{"compound": "β-Ga2O3", "system": "Na_Ga defect, oct. Ga site, charge state 0", "method": "HSE06 hybrid DFT", "remark": "rough, as an atom is too loosely held to be harmonic", "bond-stretching force constant k between Na and its nearest O neighbor [eV/Å²]": 6.9, "Na–O stretching force constant for the 2nd nearest O atom [eV/Å²]": 4.8, "spring constant for stretching between sodium and the 3rd closest oxygen atom [eV/Å²]": 4.0, "bond-stretching force constant k between Na and its 4th closest O atom [eV/Å²]": 2.2, "bond-stretching force constant k between Na and its 5th closest O atom [eV/Å²]": 1.9, "bond-stretching force constant k between Na and its 6th closest O atom [eV/Å²]": 1.5}